First-principles data

| Compound | Space group | Method | Calculated band gap [eV] |
|---|---|---|---|
| Zr10AlGaSn6 | #162 | GGA-PBE | 0.0 |